compound  theory  first-electron trap depth [eV]  optical ionisation energy of the first captured electron [eV]  BE [eV]
threefold F beside Sn and Zr in polar HfO2 at Δμ(O) = −3 eV  VASP (PBEsol, Makov-Payne)  1.33  2.44  -0.135